[PET-MAD-S 1.6 (machine-learned potential)] Pb3Be2S3Se2 (R-3m) (remark: without LO-TO splitting): highest-frequency Γ mode without LO–TO splitting = 381 cm-1